gaseous FeCp(SiH3)(CO), name: carbonyl(cyclopentadienyl)(silyl)iron; ωB97M-V//ωB97X-D3(BJ); Fe 3d share of the extra electron's orbital in the relaxed anion: 88 %; C 2p share of the extra electron's orbital in the relaxed anion: 6 %; root-mean-square radius of the extra electron's orbital in the relaxed anion: 1.1 Å
gaseous FeCl(CO)4, name: tetracarbonylchloroiron; ωB97M-V//ωB97X-D3(BJ); Fe 3d share of the extra electron's orbital in the relaxed anion: 59 %; C 2p share of the extra electron's orbital in the relaxed anion: 18 %; O 2p share of the extra electron's orbital in the relaxed anion: 12 %; C 2s share of the extra electron's orbital in the relaxed anion: 4 %; root-mean-square radius of the extra electron's orbital in the relaxed anion: 1.6 Å